Formula; Space group; Case; Method; Result
Mg4IrPdGe2; P-6m2; -; r2SCAN meta-GGA; DOS near EF (about ±0.4 eV) 0.173 states/eV per atom
ZrPtZn2; F-43m; -; BEEF-vdW; DOS near EF (about ±0.4 eV) 0.410 states/eV per atom
MgRh3B; Amm2; -; WC; DOS near EF (about ±0.4 eV) 0.657 states/eV per atom
Hf5Bi4; I4/m; neutral Bi_{i}, periodic cell with 27 atoms; HSE06 hybrid DFT; DOS near EF (about ±0.4 eV) 0.607 states/eV per atom
Hf2CoCu3Al2; P3m1; -; OFR2; DOS near EF (about ±0.4 eV) 0.503 states/eV per atom
V8Rh; I4/mmm; neutral V vacancy (next to 2 Rh and 6 V), 27-atom cell; vdW-DF3-opt2; DOS near EF (about ±0.4 eV) 1.244 states/eV per atom
Ta2CrFe2Ru; C2/m; -; DFT (PBEsol); "DOS near EF (about ±0.4 eV) 1.206 states/eV per atom; near-EF spin polarization -8.74 %; largest atomic spin magnetic moment 0.737 μB"
Pd3Ni7; P-6m2; Ag_{Ni} (site 2 of 4), 4.76% Ag doping; DFT (PBEsol); "DOS near EF (about ±0.4 eV) 1.615 states/eV per atom; near-EF spin polarization -58.13 %; M_tot per cell 15.12 μB; largest atomic spin magnetic moment 0.799 μB"
Ti4ZnN3; P63/mmc; -; r2SCAN-L; DOS near EF (about ±0.4 eV) 0.477 states/eV per atom
Zr2Ti3Ir; R-3m; Ta_{Zr}, 1 out of 8; r2SCAN+D3(BJ); DOS near EF (about ±0.4 eV) 1.035 states/eV per atom
Pt3Ag2; P-3m1; -; r2SCAN+rVV10; DOS near EF (about ±0.4 eV) 0.762 states/eV per atom
TiMoSe3Te; P3m1; -; HSE12s; DOS near EF (about ±0.4 eV) 0.221 states/eV per atom
Ag3Cu5; P4mm; Pd_{Ag} (site 2 of 3), 1 out of 12; DFT (PBEsol); DOS near EF (about ±0.4 eV) 0.294 states/eV per atom
Au2Sn3; R-3c; -; DFT (PBEsol); DOS near EF (about ±0.4 eV) 0.438 states/eV per atom
Ru5NiAl6; P4/mmm; Mn_{Ru} (site 3 of 3), 1 out of 20; r2SCAN meta-GGA; "DOS near EF (about ±0.4 eV) 0.560 states/eV per atom; near-EF spin polarization -2.28 %; M_tot per cell 3.517 μB; largest atomic spin magnetic moment 3.377 μB"
La2ScPd4Sb3; P-4m2; Ag_{Pd} (site 2 of 3), 6.25% Ag doping; DFT (PBEsol); DOS near EF (about ±0.4 eV) 0.512 states/eV per atom